crystal	case	functional	remark	result
Si–O bond-breaking reaction of HF with the aluminum silicate cluster Si(OH)₃-OAl(OH)₂(H₂O) in water	3 extra explicit H2O, [etchant] = 1 M, associative pathway	ωB97M-V/SMD//B3LYP-D4	this method missed its lab check; includes the metal's uptake of water; the metal may hold too few waters; forms with a further bridge, which can be much lower, were left out	relative electronic energy of the pre-reactive complex (separated reactants set to zero) -71.4 kJ/mol; ΔEel(separated reactants → TS1, Si–F formation + 2 H transfers) -35.6 kJ/mol; ΔEel (separated reactants → INT1 adduct) -49.7 kJ/mol; ΔE(TS2, 2 H transfers) relative to separated reactants -43.2 kJ/mol; ΔEel(separated reactants → adduct IM2) -70.4 kJ/mol; electronic energy of TS3 (H transfer) relative to the separated reactants -41.6 kJ/mol
aqueous cleavage of the Ge-Ge bond of Ge(OGeH3)3-GeH3 (a cluster model of germanium under its native oxide) by water	+3 explicit H2O, pure H2O, associative	ωB97M-V/SMD//B3LYP-D4	this method missed its lab check	relative electronic energy of the pre-reactive complex (separated reactants set to zero) -44.1 kJ/mol; ΔEel(separated reactants → TS1, Ge–O formation + 2 H transfers) 36.3 kJ/mol; ΔEel (separated reactants → INT1 adduct) 31.6 kJ/mol; E_elec of the Ge–Ge cleavage transition state TS2 relative to the sum of the isolated reactant energies 99.6 kJ/mol; electronic energy ΔE of intermediate 2 (after bond scission, with a new group bound to the centre) referenced to the free reactants 89.3 kJ/mol; ΔEel for separated reactants → TS3 (2 H transferred) 111.4 kJ/mol
hydrolytic scission of the Si–N linkage of SiF₃-N(SiH₃)₂, a molecular model of silicon nitride, facilitated by F⁻ in aqueous medium	3 extra explicit H2O, [etchant] = 1 M, associative pathway	ωB97M-V/SMD//B3LYP-D4	this method missed its lab check	relative electronic energy of the pre-reactive complex (separated reactants set to zero) -29.8 kJ/mol; ΔEel (separated reactants → INT1 adduct) -107.7 kJ/mol; second-transition-state electronic energy ΔE measured from the isolated reactants (Si–O bond making) -84.2 kJ/mol; ΔEel(separated reactants → adduct IM2) -106.1 kJ/mol; ΔEel for separated reactants → TS3 (2 H transferred) -60.5 kJ/mol; ΔE(IM3, adduct) relative to separated reactants -61.9 kJ/mol
aqueous oxidation of the Si-Si bond of SiH(OSiH3)2-SiH3 (a cluster model of silicon's native oxide) by H2O2	3 more waters included explicitly, 1 mol dm⁻³ etchant, oxidation proceeds stepwise	ωB97M-V/SMD//B3LYP-D4	this method missed its lab check	relative electronic energy of the pre-reactive complex (separated reactants set to zero) -28.5 kJ/mol; E_elec rel. to isolated reactants (TS1, Si-O formation/H transfer) 8.3 kJ/mol; electronic energy change on forming the intermediate adduct from the isolated reactants 6.9 kJ/mol; electronic energy of the second transition state relative to the separated reactants (Si-O forms, Si-Si breaks, O-O breaks and H transfer) 41.5 kJ/mol; E_elec(PC) rel. to isolated reactants -583.4 kJ/mol
aqueous cleavage of the Si-H bond of Si(OSiH3)3-H (a cluster model of silicon's native oxide) by acid hydrolysis with H3O⁺	3 extra explicit H2O, [etchant] = 1 M, associative pathway	ωB97M-V/SMD//B3LYP-D4	this method missed its lab check; probably too high, as the hydronium must stay beside the bond	relative electronic energy of the pre-reactive complex (separated reactants set to zero) -26.8 kJ/mol; electronic energy of the first transition state (Si-O bond formation) relative to the separated reactants 22.0 kJ/mol; electronic energy change on forming the intermediate adduct from the isolated reactants 16.6 kJ/mol; electronic energy of the second transition state relative to the separated reactants (Si-H breaks and 2 H transfers) 73.1 kJ/mol; E_elec(PC) rel. to isolated reactants -85.2 kJ/mol
aqueous cleavage of the Si-O bond of Si(OH)3-OSO2OH (a cluster model of SiO2 in sulfuric acid) by acid hydrolysis with H3O⁺	3 extra explicit H2O, [etchant] = 1 M, associative pathway	ωB97M-V/SMD//B3LYP-D4	this method missed its lab check; probably too high, as the hydronium must stay beside the bond	relative electronic energy of the pre-reactive complex (separated reactants set to zero) -73.2 kJ/mol; electronic energy of the first transition state (Si-O bond formation) relative to the separated reactants -41.0 kJ/mol; electronic energy change on forming the intermediate adduct from the isolated reactants -46.3 kJ/mol; E_elec(TS2, Si–O breaking and H transfer) − E_elec(separated reactants) -35.2 kJ/mol; E_elec(PC) rel. to isolated reactants -75.8 kJ/mol
Y–O bond cleavage by HF in the yttrium silicate cluster model Y(OH)₂(H₂O)-OSi(OH)₃ in aqueous solution	3 additional explicit H₂O, etchant at 1 mol L⁻¹, path starting with binding of the new group at the metal center	ωB97M-V/SMD//B3LYP-D4	this method missed its lab check; includes the metal's uptake of water; the metal may hold too few waters; forms with a further bridge, which can be much lower, were left out	relative electronic energy of the pre-reactive complex (separated reactants set to zero) -152.8 kJ/mol; electronic energy of the first transition state (Y-F bond formation) relative to the separated reactants -131.5 kJ/mol; relative electronic energy of IM1 with the bond uncleaved and a new non-water group on the metal center (separated reactants as zero) -172.0 kJ/mol; ΔE(TS2, 2 H transfers) relative to separated reactants -124.7 kJ/mol; electronic energy of the second intermediate (bond intact, new non-water ligand on the metal) relative to separated reactants -136.7 kJ/mol; electronic energy ΔE of the third TS (rupture of the Y–O bond) measured from the isolated reactants -128.0 kJ/mol
aqueous Ge–H oxidation of GeF₃-H with HO₂⁻ as the oxidizing agent	3 more waters included explicitly, 1 mol dm⁻³ etchant, oxidation proceeds stepwise	ωB97M-V/SMD//B3LYP-D4	this method missed its lab check	relative electronic energy of the pre-reactive complex (separated reactants set to zero) -18.9 kJ/mol; ΔEel (separated reactants → INT1 adduct) -63.5 kJ/mol; ΔE(TS2, 4 H transfers) relative to separated reactants -30.2 kJ/mol; ΔEel(separated reactants → adduct IM2) -128.6 kJ/mol; TS3 electronic energy referenced to the free reactants (Ge-O bond-forming step) -116.3 kJ/mol; ΔE(IM3, adduct) relative to separated reactants -122.4 kJ/mol
the aqueous cleavage of the Si-N bond of Si(NH2)2-NH in the ring Si(NH2)2NH(SiH2NH) (a cluster model of silicon nitride) by HF2⁻	3 further explicit waters, etchant at 1 mol/L, associative path	ωB97M-V/SMD//B3LYP-D4	this method missed its lab check	relative electronic energy of the pre-reactive complex (separated reactants set to zero) -38.7 kJ/mol; electronic energy of the first transition state (Si-F bond formation) relative to the separated reactants -21.7 kJ/mol; ΔEel (separated reactants → INT1 adduct) -102.9 kJ/mol; ΔEel(separated reactants → adduct IM2) -117.5 kJ/mol; electronic energy of TS2 (Si-N bond cleavage) relative to the separated reactants -117.6 kJ/mol; E_elec(PC) rel. to isolated reactants -195.5 kJ/mol
HF-mediated Nb–O bond scission in the Nb₂O₅ model cluster NbO(OH)₂-ONbO(OH)₂ in water	3 additional explicit H₂O, etchant at 1 mol L⁻¹, path starting with binding of the new group at the metal center	ωB97M-V/SMD//B3LYP-D4	this method missed its lab check; includes the metal's uptake of water; the metal may hold too few waters; forms with a further bridge, which can be much lower, were left out	relative electronic energy of the pre-reactive complex (separated reactants set to zero) -62.2 kJ/mol; ΔEel(separated reactants → TS1, Nb–F formation + 2 H transfers) -41.6 kJ/mol; electronic energy of the uncleaved intermediate with a new non-water group attached to the metal, relative to the sum of the isolated reactant energies -122.0 kJ/mol; E_elec(PC) rel. to isolated reactants -93.7 kJ/mol
the aqueous cleavage of the Ge-Si bond of Ge(SiH3)(OH)2-SiH3 (a cluster model of SiGe) by H3PO4	3 further explicit waters, etchant at 1 mol/L, direct path with no adduct	ωB97M-V/SMD//B3LYP-D4	this method missed its lab check	relative electronic energy of the pre-reactive complex (separated reactants set to zero) -56.3 kJ/mol; intermediate's electronic energy (after bond scission and attachment of a new group to the center) referenced to the reactants at infinite separation 84.9 kJ/mol; ΔE(TS2, 2 H transfers) relative to separated reactants 105.0 kJ/mol; E_elec(PC) rel. to isolated reactants -77.4 kJ/mol
Si-O scission by HF with HOAc (aqueous, SiO₂ modeled as the cluster Si(OSiH₃)₃-OH)	reactants plus 3 explicit H2O, preformed etchant complex conc. 1 M, associative mechanism	ωB97M-V/SMD//B3LYP-D4	this method missed its lab check	relative electronic energy of the pre-reactive complex (separated reactants set to zero) -41.2 kJ/mol; E_elec rel. to isolated reactants (TS1, Si-F formation/H transfer) -28.3 kJ/mol; ΔEel (separated reactants → INT1 adduct) -40.8 kJ/mol; electronic energy of the second saddle point (H transfer) relative to the separated-reactant asymptote -32.3 kJ/mol; ΔEel(separated reactants → adduct IM2) -53.4 kJ/mol; electronic energy ΔE of the third TS (rupture of the Si–O bond) measured from the isolated reactants -44.9 kJ/mol
wet-etch step in which aqueous F⁻ breaks the Si-O bond of the SiO₂ cluster model Si(OH)F₂-OSiH₃	2 extra explicit H2O, [etchant] = 1 M, associative pathway	ωB97M-V/SMD//B3LYP-D4	this method missed its lab check	relative electronic energy of the pre-reactive complex (separated reactants set to zero) -58.8 kJ/mol; electronic energy of the first transition state (Si-F bond formation) relative to the separated reactants -54.1 kJ/mol; ΔEel (separated reactants → INT1 adduct) -98.2 kJ/mol; second-transition-state electronic energy ΔE measured from the isolated reactants (Si–O bond making) -70.2 kJ/mol; ΔEel(separated reactants → adduct IM2) -74.4 kJ/mol; electronic energy of the third transition state relative to the separated reactants (Si-O breaks and 2 H transfers) -22.5 kJ/mol
Si–Cl bond cleavage in SiCl₂(OH)-Cl by H2O in aqueous solution	+3 explicit H2O, pure H2O, associative	ωB97M-V/SMD//B3LYP-D4	this method missed its lab check	relative electronic energy of the pre-reactive complex (separated reactants set to zero) -31.6 kJ/mol; electronic energy of the first transition state (Si-O bond formation) relative to the separated reactants -16.7 kJ/mol; ΔEel (separated reactants → INT1 adduct) -34.2 kJ/mol; electronic energy of the second saddle point (H transfer) relative to the separated-reactant asymptote -29.5 kJ/mol; ΔEel(separated reactants → adduct IM2) -49.3 kJ/mol; electronic energy ΔE of the third TS (rupture of the Si–Cl bond) measured from the isolated reactants -48.1 kJ/mol
HF₂⁻ attack on a GeH₂(SiH₃)-SiH₃ cluster representing SiGe with Ge–Si bond rupture in aqueous medium	3 more waters included explicitly, 1 mol dm⁻³ etchant, proceeds directly with no adduct	ωB97M-V/SMD//B3LYP-D4	this method missed its lab check	relative electronic energy of the pre-reactive complex (separated reactants set to zero) -20.6 kJ/mol; electronic energy of the transition state relative to the separated reactants (Ge-F forms, Ge-Si breaks and H transfer) 115.1 kJ/mol; E_elec(PC) rel. to isolated reactants -32.6 kJ/mol
aqueous oxidation of the Si-H bond of Si(OSiH3)3-H (a cluster model of silicon's native oxide) by HOCl	3 more waters included explicitly, 1 mol dm⁻³ etchant, oxidation proceeds stepwise	ωB97M-V/SMD//B3LYP-D4	this method missed its lab check	relative electronic energy of the pre-reactive complex (separated reactants set to zero) -29.7 kJ/mol; E_elec rel. to isolated reactants (TS1, Si-O formation/H transfer) 9.5 kJ/mol; electronic energy change on forming the intermediate adduct from the isolated reactants 7.7 kJ/mol; electronic energy of the second transition state relative to the separated reactants (H-O forms, Si-H breaks and O-Cl breaks) 60.9 kJ/mol; E_elec(PC) rel. to isolated reactants -430.5 kJ/mol
wet-etch reaction in which aqueous F⁻ breaks the Si-Si bond of silicon modeled as a SiH(SiH₃)₂-SiH₃ cluster	3 more waters included explicitly, 1 mol dm⁻³ etchant, proceeds directly with no adduct	ωB97M-V/SMD//B3LYP-D4	this method missed its lab check	relative electronic energy of the pre-reactive complex (separated reactants set to zero) -33.0 kJ/mol; electronic energy of the first transition state relative to the separated reactants (Si-F forms, Si-O forms and Si-Si breaks) 62.2 kJ/mol; intermediate's electronic energy (after bond scission and attachment of a new group to the center) referenced to the reactants at infinite separation 41.1 kJ/mol; electronic energy of the second saddle point (H transfer) relative to the separated-reactant asymptote 57.6 kJ/mol; E_elec(PC) rel. to isolated reactants -71.2 kJ/mol
HBr-mediated Mo–O bond scission in the MoO₃ model cluster MoO₂(OH)-OMoO₂OH in water	3 extra explicit H2O, [preassociated etchant] = 1 M, via initial coordination of the entering group to the metal	ωB97M-V/SMD//B3LYP-D4	this method missed its lab check; includes the metal's uptake of water; the metal may hold too few waters; forms with a further bridge, which can be much lower, were left out	relative electronic energy of the pre-reactive complex (separated reactants set to zero) -60.7 kJ/mol; electronic energy of the first transition state (Mo-Br bond formation) relative to the separated reactants -44.0 kJ/mol; electronic energy of the uncleaved intermediate with a new non-water group attached to the metal, relative to the sum of the isolated reactant energies -50.2 kJ/mol; E_elec(PC) rel. to isolated reactants -30.7 kJ/mol
wet-etch step in which HF₂⁻(aq) cleaves the Zn-O bond of Zn(OH)(H₂O)₂-OIn(OH)₂(H₂O) (a cluster standing in for IGZO, ITO or another oxide of In, Ga, Zn or Sn)	3 additional explicit H₂O, etchant at 1 mol L⁻¹, path starting with binding of the new group at the metal center	ωB97M-V/SMD//B3LYP-D4	this method missed its lab check; includes the metal's uptake of water; the metal may hold too few waters; forms with a further bridge, which can be much lower, were left out	relative electronic energy of the pre-reactive complex (separated reactants set to zero) -113.3 kJ/mol; electronic energy of the first transition state (Zn-F bond formation) relative to the separated reactants -87.0 kJ/mol; relative electronic energy of IM1 with the bond uncleaved and a new non-water group on the metal center (separated reactants as zero) -127.7 kJ/mol; second-transition-state electronic energy ΔE measured from the isolated reactants (Zn–F bond making) -105.0 kJ/mol; electronic energy of the second intermediate (bond intact, new non-water ligand on the metal) relative to separated reactants -113.4 kJ/mol; electronic energy ΔE of the third TS (rupture of the Zn–O bond) measured from the isolated reactants -80.5 kJ/mol
aqueous cleavage of the In-O bond of [In(OH)3-OSi(OH)3]⁻ (a cluster model of a silicate of In) by water	hydrolysis in pure water, 3 additional explicit water molecules	ωB97M-V/SMD//B3LYP-D4	this method missed its lab check; includes the metal's uptake of water; the metal may hold too few waters; forms with a further bridge, which can be much lower, were left out	relative electronic energy of the pre-reactive complex (separated reactants set to zero) -73.2 kJ/mol; ΔE_elec(TS, In–O cleavage) vs. separated reactants -43.1 kJ/mol; E_elec(PC) rel. to isolated reactants -51.2 kJ/mol
Si nitride Si-N scission by H₂SO₄ (Si(NH₂)₂(OH)-NHSiH₃ cluster, aqueous phase)	reactants plus 3 explicit H2O, preformed etchant complex conc. 1 M, associative mechanism	ωB97M-V/SMD//B3LYP-D4	this method missed its lab check	relative electronic energy of the pre-reactive complex (separated reactants set to zero) -99.7 kJ/mol; E_elec rel. to isolated reactants (TS1, Si-O formation/H transfer) -94.9 kJ/mol; ΔEel (separated reactants → INT1 adduct) -162.7 kJ/mol; second-transition-state electronic energy ΔE measured from the isolated reactants (Si–O bond making) -127.5 kJ/mol; ΔEel(separated reactants → adduct IM2) -155.2 kJ/mol; TS3 electronic energy referenced to the free reactants (Si-O bond-breaking and H-transfer step) -129.9 kJ/mol
aqueous-phase Si–C scission by OH⁻ in the Si(OH)₃-CH₂SiH₃ cluster model of SiC or SiCO	4 extra explicit H2O, [etchant] = 1 M, associative pathway	ωB97M-V/SMD//B3LYP-D4	this method missed its lab check	relative electronic energy of the pre-reactive complex (separated reactants set to zero) -83.0 kJ/mol; E_elec rel. to isolated reactants (TS1, Si-O formation/H transfer) -28.6 kJ/mol; electronic energy change on forming the intermediate adduct from the isolated reactants -59.8 kJ/mol; E_elec(TS2, Si–C breaking and H transfer) − E_elec(separated reactants) 17.8 kJ/mol; E_elec(PC) rel. to isolated reactants -159.7 kJ/mol
the aqueous cleavage of the Si-C bond of Si(CH2SiH3)(OH)2-CH2SiH3 (a cluster model of SiC or SiCO) by water	3 further explicit waters, in pure water, direct path with no adduct	ωB97M-V/SMD//B3LYP-D4	this method missed its lab check	relative electronic energy of the pre-reactive complex (separated reactants set to zero) -37.8 kJ/mol; electronic energy of the transition state relative to the separated reactants (Si-O forms, Si-C breaks and 4 H transfers) 136.8 kJ/mol; E_elec(PC) rel. to isolated reactants -115.3 kJ/mol
splitting of the germanium–oxygen bond in Ge(OH)₃-OH by an F⁻ ion in water	3 extra explicit H2O, [etchant] = 1 M, associative pathway	ωB97M-V/SMD//B3LYP-D4	this method missed its lab check	relative electronic energy of the pre-reactive complex (separated reactants set to zero) -62.1 kJ/mol; electronic energy of the first transition state (Ge-F bond formation) relative to the separated reactants -50.7 kJ/mol; ΔEel (separated reactants → INT1 adduct) -70.8 kJ/mol; ΔE(TS2, 2 H transfers) relative to separated reactants -4.2 kJ/mol; ΔEel(separated reactants → adduct IM2) -10.7 kJ/mol; TS3 electronic energy referenced to the free reactants (Ge-O bond-breaking and H-transfer step) 3.7 kJ/mol